| Formula | Symmetry | Functional | Result |
|---|---|---|---|
| La$_{12}$Sn$_5$S$_{28}$ | P1 | r2SCAN+rVV10 | DOS effective mass m$_d$* of the conduction band 4.8 mₑ; 300 K effective density of conduction-band states N$_C$ 2.6e+20 cm⁻³; splitting between the lowest and second-lowest conduction bands 0.57 eV; hole effective mass 5.0 mₑ; hole DOS mass m$_{dh}$ 3.5 mₑ; valence band effective density of states N$_v$ at 300 K 1.6e+20 cm⁻³ |
| C9H14BrNO | Cc | r2SCAN+rVV10 | DOS effective mass m$_d$* of the conduction band 5.2 mₑ; 300 K effective density of conduction-band states N$_C$ 3e+20 cm⁻³; splitting between the lowest and second-lowest conduction bands 0.00 eV; hole effective mass 12 mₑ; hole DOS mass m$_{dh}$ 10 mₑ; valence band effective density of states N$_v$ at 300 K 8e+20 cm⁻³ |
| EuLuCuTe$_3$ | Cmcm | r2SCAN+rVV10 | DOS effective mass m$_d$* of the conduction band 0.65 mₑ; 300 K effective density of conduction-band states N$_C$ 1.3e+19 cm⁻³; E(next same-spin CB) − E(lowest CB) 0.30 eV; energy separation to the opposite-spin conduction band minimum 0.05 eV; hole effective mass 15 mₑ; hole DOS mass m$_{dh}$ 6.4 mₑ |
| YbO(OH) | Pnma | r²SCAN | DOS effective mass m$_d$* of the conduction band 13 mₑ; 300 K effective density of conduction-band states N$_C$ 1.2e+21 cm⁻³; E(next same-spin CB) − E(lowest CB) 0.00 eV; energy separation to the opposite-spin conduction band minimum 3.52 eV; hole effective mass 3.7 mₑ; hole DOS mass m$_{dh}$ 4.0 mₑ |
| FeAl2S4 | I-4 | r²SCAN | DOS effective mass m$_d$* of the conduction band 7.8 mₑ; 300 K effective density of conduction-band states N$_C$ 5.5e+20 cm⁻³; E(next same-spin CB) − E(lowest CB) 0.27 eV; hole effective mass 11 mₑ; hole DOS mass m$_{dh}$ 13 mₑ; valence band effective density of states N$_v$ at 300 K 1.2e+21 cm⁻³ |
| K2LiCuCl6 | P21/c | r2SCAN+rVV10 | DOS effective mass m$_d$* of the conduction band 12 mₑ; 300 K effective density of conduction-band states N$_C$ 1e+21 cm⁻³; splitting between the lowest and second-lowest conduction bands 0.00 eV; hole effective mass 3.0 mₑ; hole DOS mass m$_{dh}$ 2.9 mₑ; valence band effective density of states N$_v$ at 300 K 1.3e+20 cm⁻³ |
| C$_{14}$H$_{16}$F$_3$NO$_2$ | P-1 | r2SCAN+rVV10 | DOS effective mass m$_d$* of the conduction band 6.8 mₑ; 300 K effective density of conduction-band states N$_C$ 4.5e+20 cm⁻³; splitting between the lowest and second-lowest conduction bands 0.05 eV; hole effective mass 18 mₑ; hole DOS mass m$_{dh}$ 11 mₑ; valence band effective density of states N$_v$ at 300 K 9.6e+20 cm⁻³ |
| RbBeMnS$_3$ | Cmcm | r²SCAN | DOS effective mass m$_d$* of the conduction band 6.0 mₑ; 300 K effective density of conduction-band states N$_C$ 3.7e+20 cm⁻³; E(next same-spin CB) − E(lowest CB) 0.00 eV; hole effective mass 1.3 mₑ; hole DOS mass m$_{dh}$ 4.5 mₑ; valence band effective density of states N$_v$ at 300 K 2.4e+20 cm⁻³ |
| LiAc$_4$AuO$_8$ | Cmmm | r²SCAN | DOS effective mass m$_d$* of the conduction band 3.0 mₑ; 300 K effective density of conduction-band states N$_C$ 1.3e+20 cm⁻³; splitting between the lowest and second-lowest conduction bands 2.98 eV; hole effective mass 4.5 mₑ; hole DOS mass m$_{dh}$ 9.9 mₑ; valence band effective density of states N$_v$ at 300 K 7.8e+20 cm⁻³ |
| RbYSe4 | P4/nbm | r2SCAN+rVV10 | DOS effective mass m$_d$* of the conduction band 2.2 mₑ; 300 K effective density of conduction-band states N$_C$ 8e+19 cm⁻³; splitting between the lowest and second-lowest conduction bands 0.26 eV; hole effective mass 0.46 mₑ; hole DOS mass m$_{dh}$ 1.1 mₑ; valence band effective density of states N$_v$ at 300 K 2.8e+19 cm⁻³ |
| Na$_2$Mn$_2$O$_3$ | P4$_3$2$_1$2 | r2SCAN+U | DOS effective mass m$_d$* of the conduction band 0.47 mₑ; 300 K effective density of conduction-band states N$_C$ 8.2e+18 cm⁻³; E(next same-spin CB) − E(lowest CB) 1.77 eV; hole effective mass 3.2 mₑ; hole DOS mass m$_{dh}$ 7.1 mₑ; valence band effective density of states N$_v$ at 300 K 4.7e+20 cm⁻³ |
| Ba2BiCl | R-3m | r2SCAN+rVV10 | DOS effective mass m$_d$* of the conduction band 1.0 mₑ; 300 K effective density of conduction-band states N$_C$ 2.6e+19 cm⁻³; splitting between the lowest and second-lowest conduction bands 1.99 eV; hole effective mass 1.7 mₑ; hole DOS mass m$_{dh}$ 2.7 mₑ; valence band effective density of states N$_v$ at 300 K 1.1e+20 cm⁻³ |
| YBO3 | Pnma | r²SCAN | DOS effective mass m$_d$* of the conduction band 0.70 mₑ; 300 K effective density of conduction-band states N$_C$ 1.5e+19 cm⁻³; splitting between the lowest and second-lowest conduction bands 0.03 eV; hole effective mass 1.8 mₑ; hole DOS mass m$_{dh}$ 2.2 mₑ; valence band effective density of states N$_v$ at 300 K 8.2e+19 cm⁻³ |
| YMnAlO$_5$ | Pbam | r2SCAN+U | DOS effective mass m$_d$* of the conduction band 3.9 mₑ; 300 K effective density of conduction-band states N$_C$ 1.9e+20 cm⁻³; E(next same-spin CB) − E(lowest CB) 0.00 eV; hole effective mass 4.2 mₑ; hole DOS mass m$_{dh}$ 4.5 mₑ; valence band effective density of states N$_v$ at 300 K 2.4e+20 cm⁻³ |
| Sc2CrSbO8 | Cmmm | r2SCAN+U | DOS effective mass m$_d$* of the conduction band 2.4 mₑ; 300 K effective density of conduction-band states N$_C$ 9e+19 cm⁻³; E(next same-spin CB) − E(lowest CB) 0.41 eV; energy separation to the opposite-spin conduction band minimum 1.24 eV; hole effective mass 2.0 mₑ; hole DOS mass m$_{dh}$ 1.3 mₑ |
| CsScNpS$_5$ | Cmcm | r2SCAN+rVV10 | DOS effective mass m$_d$* of the conduction band 9.1 mₑ; 300 K effective density of conduction-band states N$_C$ 6.9e+20 cm⁻³; E(next same-spin CB) − E(lowest CB) 0.00 eV; energy separation to the opposite-spin conduction band minimum 0.83 eV; hole effective mass 0.65 mₑ; hole DOS mass m$_{dh}$ 0.70 mₑ |
| NaEuP$_2$O$_7$ | P2$_1$/c | r²SCAN | DOS effective mass m$_d$* of the conduction band 9.5 mₑ; 300 K effective density of conduction-band states N$_C$ 7.3e+20 cm⁻³; E(next same-spin CB) − E(lowest CB) 0.00 eV; hole effective mass 5.5 mₑ; hole DOS mass m$_{dh}$ 9.6 mₑ; valence band effective density of states N$_v$ at 300 K 7.5e+20 cm⁻³ |
| SrRuO$_4$F | C2/m | r²SCAN | DOS effective mass m$_d$* of the conduction band 8.1 mₑ; 300 K effective density of conduction-band states N$_C$ 5.8e+20 cm⁻³; E(next same-spin CB) − E(lowest CB) 0.00 eV; hole DOS mass m$_{dh}$ 28 mₑ; valence band effective density of states N$_v$ at 300 K 3.8e+21 cm⁻³; spacing between the uppermost valence band and the next one of like spin 0.00 eV |
| CaMnO(BO$_3$) | Pnma | r2SCAN+U | DOS effective mass m$_d$* of the conduction band 2.7 mₑ; 300 K effective density of conduction-band states N$_C$ 1.1e+20 cm⁻³; E(next same-spin CB) − E(lowest CB) 0.00 eV; energy separation to the opposite-spin conduction band minimum 1.05 eV; hole effective mass 2.3 mₑ; hole DOS mass m$_{dh}$ 1.6 mₑ |
| Tl$_2$Ni$_2$NpS$_4$ | C2/m | r²SCAN | DOS effective mass m$_d$* of the conduction band 4.7 mₑ; 300 K effective density of conduction-band states N$_C$ 2.5e+20 cm⁻³; E(next same-spin CB) − E(lowest CB) 0.07 eV; hole effective mass 2.5 mₑ; hole DOS mass m$_{dh}$ 3.7 mₑ; valence band effective density of states N$_v$ at 300 K 1.8e+20 cm⁻³ |
| Sr2AuN | R-3m | r²SCAN | DOS effective mass m$_d$* of the conduction band 0.69 mₑ; 300 K effective density of conduction-band states N$_C$ 1.4e+19 cm⁻³; splitting between the lowest and second-lowest conduction bands 1.41 eV; hole effective mass 10 mₑ; hole DOS mass m$_{dh}$ 24 mₑ; valence band effective density of states N$_v$ at 300 K 3e+21 cm⁻³ |
| Li2Pb(OH)6 | P21/c | r²SCAN | DOS effective mass m$_d$* of the conduction band 0.64 mₑ; 300 K effective density of conduction-band states N$_C$ 1.3e+19 cm⁻³; splitting between the lowest and second-lowest conduction bands 0.68 eV; hole effective mass 11 mₑ; hole DOS mass m$_{dh}$ 18 mₑ; valence band effective density of states N$_v$ at 300 K 1.9e+21 cm⁻³ |
| LiLu(CN2)2 | Pbcn | r²SCAN | DOS effective mass m$_d$* of the conduction band 2.6 mₑ; 300 K effective density of conduction-band states N$_C$ 1e+20 cm⁻³; splitting between the lowest and second-lowest conduction bands 0.00 eV; hole effective mass 1.3 mₑ; hole DOS mass m$_{dh}$ 1.7 mₑ; valence band effective density of states N$_v$ at 300 K 5.7e+19 cm⁻³ |
| Ba$_3$GeAs$_4$ | Pnma | r2SCAN+rVV10 | DOS effective mass m$_d$* of the conduction band 3.1 mₑ; 300 K effective density of conduction-band states N$_C$ 1.4e+20 cm⁻³; splitting between the lowest and second-lowest conduction bands 0.00 eV; hole effective mass 0.74 mₑ; hole DOS mass m$_{dh}$ 1.1 mₑ; valence band effective density of states N$_v$ at 300 K 2.9e+19 cm⁻³ |